In the lab, As2Os (Pnnm) shows a density of 11.191 g/cm³ (loellingite). Within r2SCAN, marcasite-type As2Os is found to have a calculated density of 11.04 g/cm³, a signed distance to the hull of all other phases (positive above) of -184 meV atom⁻¹ and a cohesive energy of 4.90 eV/atom. Within r2SCAN, PtB8O6 [P-3] is found to have a calculated density of 3.57 g/cm³, a cohesive energy of 6.18 eV/atom and an electronic DOS g(EF) of 0.099 per eV per atom. In experiments on TaSe2 (P-3m1), the density is 8.569 g/cm³ (1T). Within r2SCAN, 1T-tantalum(IV) selenide is found to have a calculated density of 8.07 g/cm³, a signed distance to the hull of all other phases (positive above) of 34 meV atom⁻¹, a cohesive energy of 5.25 eV/atom and an electronic DOS g(EF) of 0.56 per eV per atom. Within r2SCAN, tetragonal CdGeLi2O4 [I-42m] is found to have a calculated density of 4.79 g/cm³, a signed distance to the hull of all other phases (positive above) of 12 meV atom⁻¹ and a cohesive energy of 4.36 eV/atom. trigonal Cl60Co8S9 [P3] was studied in r2SCAN, where its calculated density equals 2.08 g/cm³, its signed distance to the hull of all other phases (positive above) equals 18 meV atom⁻¹ and its cohesive energy equals 2.35 eV/atom. orthorhombic Ge3OsRu [Pbcn] was studied in r2SCAN+rVV10, where its calculated density equals 11.16 g/cm³, its signed distance to the hull of all other phases (positive above) equals -6 meV atom⁻¹ and its cohesive energy equals 5.71 eV/atom. Within r2SCAN+rVV10, monoclinic AlHgS2 [C2] is found to have a calculated density of 5.14 g/cm³ and a cohesive energy of 3.48 eV/atom. Within r2SCAN, hexagonal BBeHf [P6_3/mmc] is found to have a calculated density of 9.78 g/cm³, a signed distance to the hull of all other phases (positive above) of 7 meV atom⁻¹, a cohesive energy of 6.10 eV/atom and an electronic DOS g(EF) of 0.32 per eV per atom. Within r2SCAN+rVV10, cubic Ba4Sb3 [I-43d] is found to have a calculated density of 5.33 g/cm³, a signed distance to the hull of all other phases (positive above) of 31 meV atom⁻¹, a cohesive energy of 3.75 eV/atom and an electronic DOS g(EF) of 1.10 per eV per atom. Within r2SCAN, hexagonal CuIrLi2 [P-6m2] is found to have a calculated density of 8.57 g/cm³, a signed distance to the hull of all other phases (positive above) of 103 meV atom⁻¹, a cohesive energy of 3.65 eV/atom and an electronic DOS g(EF) of 0.46 per eV per atom. Within r2SCAN, monoclinic GeO3Rb3 [C2/m] is found to have a calculated density of 4.32 g/cm³, a signed distance to the hull of all other phases (positive above) of 20 meV atom⁻¹ and a cohesive energy of 3.78 eV/atom. Experiment gives Na3PS4 (cubic, I-43m) a density of 2.2 g/cm³ (approximate value). Within r2SCAN+rVV10, orthorhombic Na3PS4 (sodium tetrathiophosphate) [Pmn2_1] is found to have a calculated density of 1.87 g/cm³, a signed distance to the hull of all other phases (positive above) of 76 meV atom⁻¹ and a cohesive energy of 3.39 eV/atom. Within r2SCAN+rVV10, orthorhombic KNO2W [Pmc2_1] is found to have a calculated density of 6.91 g/cm³, a signed distance to the hull of all other phases (positive above) of 34 meV atom⁻¹ and a cohesive energy of 5.74 eV/atom. tetragonal Ge2Pt2Sr [I4/mmm] was studied in r2SCAN, where its calculated density equals 10.30 g/cm³, its cohesive energy equals 4.97 eV/atom and its electronic DOS g(EF) equals 0.49 per eV per atom. Ti3MoC4 [Pmmm] was studied in PBE, where its calculated density equals 5.87 g/cm³, its signed distance to the hull of all other phases (positive above) equals 5 meV atom⁻¹, its cohesive energy equals 7.35 eV/atom and its electronic DOS g(EF) equals 0.37 per eV per atom. orthorhombic CaPdSb [Pnma] was studied in r2SCAN, where its calculated density equals 6.56 g/cm³, its signed distance to the hull of all other phases (positive above) equals -54 meV atom⁻¹, its cohesive energy equals 3.92 eV/atom and its electronic DOS g(EF) equals 0.46 per eV per atom.